Calculated properties

Formula & Functional & Remark & Result \\
\hline
Fm-3m Pt(100) on Pca21 Bi2MoO6(110) & r2SCAN+rVV10 & this method failed a lab check: work of separation & work of separation 1.15 J/m² \\
fcc Al(111) grown on rock-salt KI(110), fit 3 & r2SCAN+rVV10 & this method failed a lab check: work of separation & work of separation 0.285 J/m² \\
Fd-3m MgAl2O4(110) on F-43m InP(110) & r2SCAN+rVV10 & - & work of separation 1.11 J/m²; shortest distance across 2.16 Å; interface dipole -0.390 eV \\
TaN-ended TaN(11$\bar{2}$1) (ε-TaN structure) with a K(110) overlayer & r2SCAN+rVV10 & - & work of separation 0.870 J/m²; work of adhesion (at most twice the metal's surface energy) 0.265 J/m²; contact angle 0 degrees; spacing 2.36 Å \\
F-43m GaSb(110) on P63/mmc SrIn2P2(10-10) & r2SCAN+rVV10 & - & work of separation 0.371 J/m²; shortest distance across 2.75 Å; interface dipole 1.03 eV \\
P213 FeSi(110) on I-42m Cu2ZnSiTe4(110), fit 2 & r2SCAN+rVV10 & - & work of separation 1.33 J/m²; shortest distance across 2.37 Å; interface dipole -0.134 eV \\
Pm-3m YPd3(110) on I41md NbP(101) & r2SCAN+rVV10 & - & work of separation 3.22 J/m²; shortest distance across 2.20 Å; contact potential -0.0191 eV \\
tetragonal AgAlS$_2$(103) grown on tetragonal CuGaSe$_2$(103) & r2SCAN+rVV10 & - & work of separation 1.69 J/m²; shortest distance across 2.29 Å; interface dipole 0.606 eV \\
hexagonal NbB$_2$(0001) grown on orthorhombic CaSO$_4$(001) & r2SCAN+rVV10 & this method failed a lab check: work of separation & work of separation 0.728 J/m² \\
F-43m AlP(110) on Pmc21 ScAlN2(110) [wurtzite (10-10)] & r2SCAN+rVV10 & - & work of separation 1.55 J/m²; shortest distance across 1.89 Å; interface dipole 2.44 eV \\
tetragonal Bi$_2$O$_2$Se(112) grown on tetragonal SrWO$_4$(101) & r2SCAN+rVV10 & - & work of separation 0.790 J/m²; shortest distance across 2.45 Å; interface dipole 1.11 eV \\
cubic SrZrO$_3$(110) grown on tetragonal CuGaS$_2$(110) & r2SCAN+rVV10 & - & work of separation 1.16 J/m²; shortest distance across 1.83 Å; interface dipole -0.945 eV \\
Pm-3m Sc3InN(100) on Pm-3m CsPbF3(100) & r2SCAN+rVV10 & this method failed a lab check: work of separation & work of separation 1.11 J/m² \\
trigonal BaZnO$_2$(10$\bar{1}$0) grown on cubic Si(111) & r2SCAN+rVV10 & - & work of separation 2.40 J/m²; shortest distance across 1.64 Å; interface dipole -1.28 eV \\
hexagonal Zr$_3$Al$_3$C$_5$(0001) grown on perovskite CaSnO$_3$(010) & r2SCAN+rVV10 & this method failed a lab check: work of separation & work of separation 3.39 J/m² \\
Pm-3n V3Ge(110) on Pm-3m NdHg(110) & r2SCAN+rVV10 & - & work of separation 2.73 J/m²; shortest distance across 2.63 Å; contact potential 0.400 eV \\
hexagonal Nd(0001) grown on trigonal TiTe$_2$(0001) & r2SCAN+rVV10 & - & work of separation 2.24 J/m²; shortest distance across 3.20 Å; contact potential -1.69 eV \\
monoclinic AlGa$_3$N$_4$(010) [wurtzite (11-20)] grown on monoclinic Ta$_2$O$_5$(110) & r2SCAN+rVV10 & - & work of separation 1.44 J/m²; shortest distance across 1.88 Å; interface dipole 0.563 eV \\
P63/mmc Co(0001) on P63/m Ca5P3O12F(0001) & r2SCAN+rVV10 & this method failed a lab check: work of separation & work of separation 0.646 J/m² \\
fcc Ag(111) grown on tetragonal BaS$_3$(001), fit 3 & r2SCAN+rVV10 & this method failed a lab check: work of separation & work of separation 0.938 J/m² \\
hexagonal C(0001) grown on pyrochlore Bi$_2$Ir$_2$O$_7$(111) & r2SCAN+rVV10 & - & work of separation 0.502 J/m²; shortest distance across 2.90 Å; contact potential 0.313 eV \\
cubic CsPbF$_3$(100) grown on tetragonal SnO$_2$(100) & r2SCAN+rVV10 & - & work of separation 0.925 J/m²; shortest distance across 2.07 Å; interface dipole -4.41 eV \\
Sn(100) on W2C(111) (ζ-Fe2N structure) & r2SCAN+rVV10 & - & work of separation 2.37 J/m²; work of adhesion (at most twice the metal's surface energy) 1.19 J/m²; contact angle 0 degrees; spacing 1.59 Å \\
tetragonal MgF$_2$(110) grown on hexagonal InGaO$_3$(0001) & r2SCAN+rVV10 & - & work of separation 0.485 J/m²; shortest distance across 1.96 Å; interface dipole 1.53 eV \\